Calculated properties

compound  symmetry  system  theory  result  measured
Er$_2$Mn$_2$O$_7$ pyrochlore  -  transition: Curie  r2SCAN+U fit to orders  MFA Curie temperature from a fit to different magnetic orderings 90 K; Weiss constant from a fit to ordered spin states 90 K; magnon band width W$_{mag}$ (fit to spin configurations) 22 meV; spin stiffness D (fit to magnetic orderings) 27 meV Å²  Curie-Weiss temperature = 37.4 K (pyrochlore)
Cu$_2$MgO$_4$  Fd$\bar{3}$m  transition: Curie  r2SCAN+U fit to orders  MFA Curie temperature from a fit to different magnetic orderings 339 K; Weiss constant from a fit to ordered spin states 337 K  -